Simulation summary

Task: estimate the DFT (r2SCAN) result for brittle cleavage along a (111) sheet of Re solutes occupying Cu lattice sites in cubic copper in Fm-3m (Re coverage 4.52 atoms nm⁻² or 1 per 4 primitive 1×1 cells, no net cell charge, cleavage through a 2.06 Å interlayer gap, Re on the relaxed free surface after separation).
Answer: Re Bader charge -0.01 e, closest Re-Cu contact 2.527 Å and Re height above the topmost host atom -0.04 Å

Q: What does DFT (r2SCAN) give for Re_Ta in a-Ru<sub>50</sub>Ta<sub>50</sub> (averaged over sites) (remark: a learned potential made the glass)?
A: The q<sub>Bader</sub>(Re) is -0.41 e, the Bader region volume of the Re atom is 18.1 Å³, the magnetic moment on Re is 0.0 Bohr magnetons and the distance between Re and the closest atom is 2.59 Å.